Simulation summary

When CoPd5 (Cmmm, #65) (at 5 GPa) is calculated with BLYP, the DOS within ~0.2 eV of EF is 1.423 states/eV per atom, the spin polarization near the Fermi level is -56.99 % and the highest spin moment of any atom is 2.118 μ_B.